Calculated properties

With transition-state theory on r²SCAN+rVV10, we obtain for tricarbonyl(trimethylenemethane)ruthenium adsorbed on a full inhibitor layer of methanesulfonic acid (bound by MeSO3H → CH3SO3* + ½ H2; 5.6 per nm²), less one molecule per cell, on bare TiN(100) (1.78 nm² cell, gas at 10 Pa) (remark: not checked against measurements; its electronic state is in doubt; with estimated vibrations) a log10(θ) at adsorption-desorption equilibrium for the intact molecule, 250 °C, reactions ignored of -6.6.
With transition-state theory on ωB97M-V//r²SCAN+rVV10, we obtain for the reaction C3H9OSi* + H* → C3H10OSi at a full inhibitor layer of (dimethylamino)trimethylsilane (bound by SiMe3(NMe2) + H* → SiC3H9* + C2H7N; 3.1 per nm²) on hydroxylated monoclinic HfO2(-111), with 2.3 terminal OH and 2.3 bridging OH per nm² (1.31 nm² cell) (remark: r2SCAN+rVV10 missed its lab check on layers' densities and losses) a kB T² d ln k_des/dT for the gaseous product at 250 °C of 1.29 eV and a log10 k_des (k_des in s⁻¹) for the gaseous product at 250 °C of 5.9.
Calculations on the reaction C4H12NOSi* + H2 → C4H13NOSi + H* at a full inhibitor layer of bis(dimethylamino)dimethylsilane (bound by SiMe2(NMe2)2 + H* → SiC4H12N* + C2H7N; 2.8 per nm²) on OH-covered wurtzite CoO(0001) (5.7 bridging OH/nm²) as a model for the native oxide on Co (supercell area of 1.40 nm²) with r²SCAN+rVV10 yield a Bader charge of the reacting O atom at the transition state of -1.48 e.
With transition-state theory on optB88-vdW//r²SCAN+rVV10, we obtain for the reaction O-H* + MoCl5 → O-MoCl4* + HCl at a full inhibitor layer of acetic acid (bound by AcOH + OH* → C2H3O2* + H2O; 3.4 per nm²) on amorphous WO3 surface bearing 4.1 OH groups per square nanometer, a model of the native oxide on W metal (1.46 nm² periodic slab, gas held at 10 Pa) (remark: not checked against measurements; a product has no bond to the surface, and might desorb; a surface atom is drawn up, over an unknown barrier; an unconfirmed saddle; may be too low, as electrons probably enter the slab's coarsely sampled conduction band; one patch of a glass that a learned potential made; with estimated vibrations) a log10(r_net / s⁻¹) per site at 250 °C, competing reactions neglected of -6.1, a log10(r_net / s⁻¹) per site at 400 °C, competing reactions neglected of -4.8 and a log10(r_net / s⁻¹) per site at 550 °C, competing reactions neglected of -3.9.
With transition-state theory on HSE06-D3(BJ)//r²SCAN+rVV10, we obtain for the reaction MoO2(acac)2 → MoC10H14O5* + O* (MoO2(acac)2 = bis(acetylacetonato)dioxomolybdenum) on Si(100)-(2×1) with H-Si-Si-H surface dimers (one H per dimer atom) (2.36 nm² periodic slab, gas held at 10 Pa) (remark: r2SCAN+rVV10 missed its lab check on sticking probabilities) an Arrhenius activation energy of the surface reaction starting from the adsorbed state at 250 °C of 0.75 eV, a log10 of the rate constant from the adsorbed state in s⁻¹ at 250 °C of 4.2 and a log10 of the site-normalised forward rate (s⁻¹) at 250 °C, reverse step neglected of -0.7.
With rev-vdW-DF2//r²SCAN+rVV10, we obtain for the reaction [C4H3S]* + Ru(tmm)(CO)3 → [C4H3S]Ru(tmm)(CO)2* + CO (Ru(tmm)(CO)3 = tricarbonyl(trimethylenemethane)ruthenium) at a full inhibitor layer of thiophene (bound by thiophene → C4H3S* + ½ H2; 4.7 per nm²) on clean (111) facet of Cu (supercell area of 1.48 nm²) (remark: not checked against measurements; other bonds change too) a reaction energy to the fully separated products, referenced to the separated reactants of 1.72 eV.
With transition-state theory on optB88-vdW//r²SCAN+rVV10, we obtain for tetrakis(dimethylamido)hafnium adsorbed on a full inhibitor layer of bis(dimethylamino)dimethylsilane (bound by SiMe2(NMe2)2 + H* → SiC4H12N* + C2H7N; 1.9 per nm²), less one molecule per cell, on disordered RuO2 on Ru(0001) with an OH density of 3.8 nm⁻² (ruthenium native-oxide model) (supercell area of 1.57 nm²) (remark: not checked against measurements; its electronic state is in doubt; one patch of a glass that a learned potential made; with estimated vibrations) an Arrhenius parameter Ea of molecular desorption at 250 °C of 2.01 eV, a log10 of the rate constant for non-dissociative desorption in s⁻¹ at 150 °C of -1.8, a log10 of the rate constant for non-dissociative desorption in s⁻¹ at 250 °C of 2.8 and a log10 of the rate constant for non-dissociative desorption in s⁻¹ at 350 °C of 5.9.
With transition-state theory on rev-vdW-DF2//r²SCAN+rVV10, we obtain for the reaction Ir(MeCp)(chd) → Ir(MeCp)* + chd (Ir(MeCp)(chd) = (1,3-cyclohexadiene)(methylcyclopentadienyl)iridium) on amorphous SiO2 with 4.1 OH/nm² (1.45 nm² periodic slab, gas held at 10 Pa) (remark: this method missed its lab check on sticking probabilities; one patch of a glass that a learned potential made; the products lie above the transition state; the slab has a lower form; with estimated vibrations) a log10 of the rate constant from the adsorbed state in s⁻¹ at 250 °C of -7.0.